- Pb adatom on free-standing 1L 1H-MoS2 with one V_Mo point defect, where it lands: r2SCAN+rVV10 Bader charge on the Pb atom 1.02 e, μ_Pb (Hirshfeld) 0.00 Bohr magnetons, total spin magnetic moment 0 Bohr magnetons, nearest-neighbour Pb–S distance 2.59 angstrom